Calculated properties

Compound & Symmetry & Case & Theory & Formation energy [eV/atom] \\
\hline
Ti$_{8}$N$_{9}$ & P-3m1 & no spin & DFT (r2SCAN) & -1.76 \\
CaRu$_{2}$Se$_{5}$ & Pmmn & - & DFT (r2SCAN) & -0.66 \\
Ca3Co5Al2Si5 & I4mm & - & DFT (r2SCAN) & -0.46 \\
LiMn$_{2}$H$_{4}$ & Fd-3m & - & DFT (r2SCAN) & -0.13 \\
Ca4TiO5 & C2/m & - & DFT (r2SCAN) & -3.08 \\
Cu5FeSc4Al2O13 & P-6m2 & - & r2SCAN+U & -2.52 \\
ScTiVN3 & P3m1 & - & DFT (r2SCAN) & -1.80 \\
Na$_{2}$Mg$_{3}$Pb$_{2}$ & Ibam & - & DFT (r2SCAN) & -0.19 \\
boron trifluoride & P6$_{3}$/m & - & r2SCAN+rVV10 & -3.01 \\
FeSi$_{2}$P$_{3}$ & Imm2 & - & DFT (PBEsol) & -0.16 \\
NbVO$_{4}$F$_{2}$ & P2$_{1}$/c & - & DFT (r2SCAN) & -2.86 \\
Co4Ge5 & C2/m & - & DFT (r2SCAN) & -0.02 \\
BaPb$_{2}$ & P-3m1 & - & r2SCAN+rVV10 & -0.64 \\
ErMnSi & P4/nmm & - & DFT (r2SCAN) & -0.67 \\
W$_{3}$Pb & Pm-3n & - & DFT (r2SCAN) & 0.83 \\
Na$_{6}$Cd$_{2}$O$_{2}$(O$_{2}$)$_{3}$ & P-6m2 & - & r2SCAN+rVV10 & -1.19 \\